{"formula": "NaLuHf2O6", "sg": "Pmn21", "xc": "r2SCAN+rVV10", "total magnetic moment per atom [μB/atom]": 0.00}
{"formula": "Ni2TeO6", "sg": "No. 136", "xc": "r2SCAN+U", "remark": "the magnetic order is undecided", "total magnetic moment per atom [μB/atom]": 0.22}
{"formula": "CsCr2OS2", "sg": "P4/mmm", "xc": "DFT-PBE", "total magnetic moment per atom [μB/atom]": 0.00}
{"formula": "ZrLi2Br6", "sg": "No. 163", "xc": "DFT-r2SCAN", "total magnetic moment per atom [μB/atom]": 0.00}
{"formula": "Ni6Mn2H", "sg": "No. 164", "xc": "DFT-r2SCAN", "total magnetic moment per atom [μB/atom]": 1.21}
{"formula": "Sr2ReTcO6", "sg": "I4/m", "xc": "DFT-r2SCAN", "total magnetic moment per atom [μB/atom]": 0.00}
{"formula": "argentic oxide (AgO)", "sg": "No. 221", "xc": "DFT-PBE", "total magnetic moment per atom [μB/atom]": 0.00}
{"formula": "CuK4F6", "sg": "No. 139", "xc": "DFT-HSE06", "total magnetic moment per atom [μB/atom]": 0.09}
{"formula": "Mn5O8", "sg": "No. 12", "xc": "DFT-PBE", "total magnetic moment per atom [μB/atom]": 0.08}
{"formula": "Cs3Hg2MnCl9", "sg": "R-3m", "xc": "r2SCAN+U+rVV10", "remark": "the magnetic order is undecided", "total magnetic moment per atom [μB/atom]": 0.00}
{"formula": "Ge2SbAsTe5", "sg": "No. 156", "xc": "r2SCAN+D4", "total magnetic moment per atom [μB/atom]": 0.00}
{"formula": "KTaO3", "sg": "Pm-3m", "xc": "DFT-r2SCAN", "total magnetic moment per atom [μB/atom]": 0.00}
{"formula": "MoWC", "sg": "No. 33", "xc": "DFT-r2SCAN", "total magnetic moment per atom [μB/atom]": 0.00}
{"formula": "Nb2La3N6", "sg": "No. 139", "xc": "DFT-PBE", "total magnetic moment per atom [μB/atom]": 0.00}
{"formula": "U3Rh4Ge4", "sg": "Cm", "xc": "DFT-r2SCAN", "remark": "the magnetic order is undecided", "total magnetic moment per atom [μB/atom]": 0.58}
{"formula": "CuCl", "sg": "P-43m", "xc": "DFT-r2SCAN", "total magnetic moment per atom [μB/atom]": 0.00}
{"formula": "NiMgF6", "sg": "No. 148", "xc": "r2SCAN+U", "total magnetic moment per atom [μB/atom]": 0.00}
{"formula": "Fe5Na3O9", "sg": "No. 1", "xc": "r2SCAN+U", "total magnetic moment per atom [μB/atom]": 0.00}
{"formula": "Ti3Mg2Ba2O10", "sg": "No. 123", "xc": "DFT-PBE", "total magnetic moment per atom [μB/atom]": 0.00}
{"formula": "MnSb2S4", "sg": "No. 72", "xc": "r2SCAN+rVV10", "total magnetic moment per atom [μB/atom]": 0.00}
{"formula": "Hf2BaO5", "sg": "No. 65", "xc": "DFT-r2SCAN", "total magnetic moment per atom [μB/atom]": 0.00}
{"formula": "EuBe2N2", "sg": "I4/mcm", "xc": "DFT-r2SCAN", "total magnetic moment per atom [μB/atom]": 1.40}
{"formula": "MnNbSb", "sg": "No. 216", "xc": "DFT-r2SCAN", "total magnetic moment per atom [μB/atom]": 0.33}
{"formula": "Mn2ZnO3", "sg": "No. 9", "xc": "DFT-r2SCAN", "total magnetic moment per atom [μB/atom]": 0.00}